Calculated properties

## hydroxyl-terminated bixbyite In₂O₃(111) with 3.4 bridging OH groups per square nanometer, surface In atom (bonded to 5 O; 1.5 Å below the adsorbate-free surface's top heavy atom) beside the adsorbed product of the step O-H* + Ta(NMe2)5 → O-Ta(NMe2)4* + HNMe2, areal coverage of 0.56 per square nanometer
r2SCAN+rVV10 results
remark: the product may have lower forms
smallest bonded In–O distance: 2.11 Å
longest In–O bond length: 2.23 Å

## diamond (C), Ni substitutional (NiC), charge +1, spin 1/2, about C2v symmetry, nucleus: C with 4 C at 1.53 to 1.55 Å, 3.84 Å from the atom with the most spin, mean of 4 alike
HSE results
smallest-magnitude principal value of the ¹³C hyperfine tensor: 10.1 MHz
middle principal component of the carbon-13 HFC tensor (ordered by magnitude): 10.3 MHz
largest-magnitude principal component of the carbon-13 HFC tensor: 17.0 MHz
core contribution to A_iso(¹³C): -2.11 MHz

## a shorted capacitor of wurtzite Al0.67Sc0.33N (0001) between Pt(111) electrodes, 8 cation planes thick, ordered alloy with zigzag chains of the rarer cation, fcc Pt strained to fit the film, abrupt single-domain model, with Sc in place of all the outermost cations at its top interface, polarized toward the top interface
PBEsol on r2SCAN+rVV10 geometries results
remark: not checked against measurements; a band edge may be pinned at the Fermi level
top-interface n-type SBH change from its stoichiometric value: 0.77 eV

## pristine Mo(110), Hf atom (bonded to 4 N) of intact adsorbed Hf(NEt2)4, areal coverage of 0.65 per square nanometer
PBEsol ΔSCF on r2SCAN+rVV10 geometries results
remark: not checked against measurements; less sure for a transition metal in a compound
core-level Hf 4f7/2 binding-energy shift (relative to Hf bonded to 4 N in gaseous Hf(NEt2)4, after adding the adsorbate-free surface's work function): 0.25 eV